PBE+D3(BJ) gives BiSbSe3 [R3m, #160] a c44 of 30.64 GPa.

DFT (LDA) gives Ta2NbPS10 [Pmm2] (at 0.5 GPa) (remark: doubtful: the cell's symmetry or starting geometry may have kept it from a lower structure) a DOS near EF (about ±0.4 eV) of 0.424 states/eV per atom.